DFT results

Within PBEsol on HSE06 geometries, the Cl_O–H_i pair in monoclinic zirconium oxide in P21/c (charge -1, spin 1/2, on the O site with 3 Zr at a mean 2.09 Å, about C1 symmetry, nucleus: Zr with 6 O at 2.12 to 2.30 Å and 1 Cl at 2.47 Å, with the most spin) (remark: hardly checked against measurements for such a metal; much of the isotropic part may be the PAW potential's error; the isotropic part is numerically unsure by about 3 MHz; the orbital term is left out, and may be large; the isotropic part lacks core polarization) is found to have a ⁹¹Zr isotropic hyperfine coupling constant of 43.2 MHz.